Compound, Space group, Functional, ε∞, Ionic contribution to the dielectric constant, Refractive index, n_max − n_min, Below-gap reflectance, Electronic polarisability [Å³ per formula unit]
LaMg2H7, #92, r²SCAN, 5.47, 11.5, 2.34, 0.033, 0.161, 13.7